Calculated properties

Q: What does r2SCAN meta-GGA give for Co substituting for Si in Y$_{5}$Si$_{3}$ (P6$_{3}$/mcm, no. 193) (1/12 substitution)?
A: The substitution energy is 2.74 eV.

Q: What does DFT (PBEsol) give for CaY$_{5}$Ru$_{4}$ (P4/mmm, no. 123)?
A: The volume is 22.1 Å³/atom.

Q: What does HSE06 hybrid DFT give for ZrTiGe$_{2}$O$_{8}$ (Cm, no. 8)?
A: The theoretical widest gap near the Fermi level is 4.588 eV and the theoretical gap between filled and empty levels is 4.588 eV.

Q: What does r2SCAN0 give for a neutral Hg-on-Te antisite (next to 3 Cd and 1 Hg) in CdHg2ZnTe4 (R3m) (32-atom cell)?
A: The theoretical widest gap near the Fermi level is 1.497 eV and the theoretical gap between filled and empty levels is 1.497 eV.

Q: What does HSE06 hybrid DFT give for the (110) facet of ordered Hf$_{0.25}$Zr$_{0.75}$N (P4/mmm, no. 123) (6.8 Å thick layer)?
A: The density of states within about 0.2 eV of the Fermi level is 0.264 states/eV per atom.

Q: What does HSE06 hybrid DFT give for Ti$_{2}$NbCN$_{2}$ (I4mm, no. 107) (remark: doubtful: it includes the strain energy of another functional's geometry)?
A: The formation energy is -1.36 eV/atom.

Task: estimate the DFT (PBEsol) result for the (10$\bar{1}$0) facet of La$_{3}$RhAl$_{3}$Sn$_{2}$ (P$\bar{6}$2m, no. 189) (6.4 Å thick layer).
Answer: work function 3.39 eV

Experimentally, undoped ZnSiP2 (I-42d) has a band gap of 2.08 eV (300 K, pseudodirect, reflectance spectra).
Q: What does GAM give for Na substituting for Zn in chalcopyrite zinc silicon phosphide (1/8 substitution)?
A: The theoretical widest gap near the Fermi level is 1.497 eV and the theoretical gap between filled and empty levels is 0.000 eV.